| Compound | Symmetry | System | Theory | Volume [Å³ per atom] |
|---|---|---|---|---|
| W3MoO12 | I4mm | at 6 gigapascals | PET-OMat-S (machine-learned potential) | 13.9 |